DFT results

1. NaLaSnO4 (P4/nmm): r²SCAN+D3(BJ) V/N 14.4 Å³ per atom
2. CuSnBi (F-43m): PBEsol+D3(BJ) V/N 22.7 Å³ per atom
3. MgVFe4 (F-43m): PET-OMat-S (machine-learned potential) V/N 12.7 Å³ per atom
4. MgZn3Y2Si4 (Fmmm): r²SCAN-L V/N 17.9 Å³ per atom